First-principles data

Q: What does DFT-r2SCAN give for Nb12InGa3 in Pmmm, orthorhombic?
A: The 4d-projected local density of states at the Fermi level per eV per niobium atom is 1.53, the 5s-projected local density of states at the Fermi level per eV per indium atom is 0.032, the 5p-projected local density of states at the Fermi level per eV per indium atom is 0.48, the 4s-projected local density of states at the Fermi level per eV per gallium atom is 0.048 and the 4p-projected local density of states at the Fermi level per eV per gallium atom is 0.42.

Task: estimate the r2SCAN+rVV10 shifted to the HSE06 gap result for C15H12FN3O in P2_1, monoclinic.
Answer: photon energy hν at the 1 per micron onset of direct absorption 4.14 eV, theoretical energy difference ΔE (absorption onset minus band gap) 0.46 eV, photon energy hν at the 10 per micron onset of direct absorption 4.22 eV, direct optical absorption coefficient α at λ = 589 nm 0.00 per μm and ideal solar cell efficiency for a 0.5 μm thick absorber with direct absorption only 0.3 %

Q: What does r2SCAN+rVV10 give for BiTiS2 in P3m1, trigonal?
A: The density of states at the Fermi energy is 0.63 per eV per atom.

Q: What does DFT-r2SCAN give for Ag3F in P2_1/m, monoclinic?
A: The C46 is -4.8 GPa.

Task: estimate the DFT-r2SCAN result for PdPt4B in C2/c, monoclinic.
Answer: cell volume per atom 14.4 Å^3/atom

Q: What does DFT-r2SCAN give for Li2MnGeSe4 in Pc?
A: The E_hull is 0.0 meV atom⁻¹, the cohesive energy of the solid is 3.48 eV/atom and the density ρ is 3.92 g cm⁻³.

Q: What does r2SCAN+rVV10 give for C6H4BF3O2 in P-1?
A: The C24 is -0.4 GPa, the C25 is -2.0 GPa, the C26 is -5.4 GPa, the C34 is 0.3 GPa, the C35 is 17.4 GPa and the C36 is -3.4 GPa.

Q: What does DFT-r2SCAN give for Sc2PdO in C2/m, monoclinic?
A: The product of resistivity and electron mean free path along the least favourable axis is 34.0 ×10⁻¹⁶ Ω m².